First-principles data

TlHgAsS₃ (Cmce, no. 64), cadmium dopant on a thallium site (CdTl), x_Cd = 12.5% / DFT-HSE06 / theoretical maximum gap around the Fermi energy: 1.080 eV / theoretical E_LUMO − E_HOMO: 0.000 eV
Zr₂NbAg intermetallic, slab cut parallel to the (110) plane, ≈7 Å thick, Ag → Au substitution at the outermost Ag sites / DFT-HSE06 / density of states within about 0.2 eV of the Fermi energy: 1.046 states/eV per atom